First-principles data

Crystal  Symmetry  System  Functional  Remark  Bulk modulus [GPa]  measured
BiCsSe2  R-3m  constrained to the SmCsSe2 lattice  PET-OMat-S (machine-learned potential)  -  33  -
MoFeGa  I4mm  -  PET-OMat-S (machine-learned potential)  -  182  -
Co2IrNi  P4/mmm  -  MACE-MPA-0 (machine-learned potential)  -  230  -
BaZn2O3  Immm  -  optB88-vdW  -  119  -
BaAl2In2O7  P63/m  at 4.5 GPa  MACE-MPA-0 (machine-learned potential)  -  142  -
Ti4InN3  P6_3/mmc  -  MACE-MPA-0 (machine-learned potential)  -  196  -
Nb (niobium metal)  Fd-3m  -  DFT-LDA  -  190  Nb (bcc, Im-3m): bulk modulus = 170 GPa
ZrPdGe  P6_3mc  -  DFT (PBEsol)  -  150  -
MgCdC2N4  R-3m  -  PET-OMat-S (machine-learned potential)  -  93  -
Nb2Ta2S7Te  Pm  -  rVV10  -  47  -
ScInPo2  P-3m1  -  DFT (PBEsol)  -  36  -
TaCoGe2  P4/nmm  -  SevenNet-0 (machine-learned potential)  -  189  -
TiRu5Al4  P4/mmm  -  PET-OMat-S (machine-learned potential)  -  196  -
Zn3N2 (trizinc dinitride)  R-3c  -  PET-OMat-S (machine-learned potential)  -  134  -
TaFeIrNi  Pmmm  -  DFT (PBEsol)  -  268  -
BaZnGe2O6  R-3  -  DFT (PBEsol)  -  108  -
EuZn  Pnma  constrained to the EuAg lattice  PET-OMat-S (machine-learned potential)  -  23  -
Mg3Y4Ga  P4/mmm  -  PET-OMat-S (machine-learned potential)  -  44  -
NbNi7  Fm-3m  -  SevenNet-0 (machine-learned potential)  -  215  -
Ga5AlSb4As2  Cm  -  PET-OMat-S (machine-learned potential)  -  48  -
CoFeAl  I4mm  -  SevenNet-l3i5 (machine-learned potential)  doubtful: it relaxed to a cell whose proportions differ from the given one's by over 8%  147  -
ErPt2Zn3  P6/mmm  -  PET-OMat-S (machine-learned potential)  -  121  -
Mg2LuTaO6  R3  -  MACE-MPA-0 (machine-learned potential)  -  151  -
Sr2Mg5Si3  P4mm  -  PET-MAD-S 1.6 (machine-learned potential)  -  45  -